[r2SCAN+rVV10] K2NaSbSe4 [I-42m, no. 121]: ΔE(VB1–VB2) = 0.00 eV
[r2SCAN meta-GGA] K2HBO2 [Cmc21, no. 36]: ΔE(VB1–VB2) = 0.17 eV
[r2SCAN+rVV10] C6H5IO [P21/c, no. 14]: ΔE(VB1–VB2) = 0.00 eV
[r2SCAN+rVV10] C7H6CuIN4 [P-1, no. 2]: ΔE(VB1–VB2) = 0.04 eV
[r2SCAN+rVV10] BaInPbH [P3m1]: ΔE(VB1–VB2) = 0.00 eV
[r2SCAN meta-GGA] half-Heusler ZrPtSn: ΔE(VB1–VB2) = 0.00 eV
[r2SCAN+rVV10] SeICl [P1]: ΔE(VB1–VB2) = 0.83 eV
[r2SCAN meta-GGA] Mg2NbN3 [Cmc21, no. 36]: ΔE(VB1–VB2) = 0.00 eV
[r2SCAN meta-GGA] LiFeAlH6 [P63, no. 173]: ΔE(VB1–VB2) = 0.00 eV
[r2SCAN+rVV10] SiBr2F10 [P21/c, no. 14]: ΔE(VB1–VB2) = 0.00 eV
[r2SCAN meta-GGA] LiAl(CN2)2 [Pbcn, no. 60]: ΔE(VB1–VB2) = 0.00 eV
[r2SCAN meta-GGA] Rb2PbSi2O7 [C2/c, no. 15]: ΔE(VB1–VB2) = 0.00 eV